{"formula": "rutile germanium dioxide", "sg": "#136", "case": "nitrogen at the oxygen position next to arsenic at the germanium position, charge +1, spin 1/2, about Cs symmetry, nucleus: Ge with 5 O at 1.86 to 1.88 Å and 1 N at 1.97 Å, 1.97 Å from the atom with the most spin", "xc": "HSE06", "quadrupole coupling eQVzz/h of ⁷³Ge [MHz]": -10.6, "field-gradient asymmetry η": 0.85, "net spin on the atom (in its Voronoi cell) [electrons]": -0.007, "net s spin on the atom (in its PAW sphere) [electrons]": -0.004, "net p spin on the atom (in its PAW sphere) [electrons]": -0.009, "net d spin on the atom (in its PAW sphere) [electrons]": -0.001}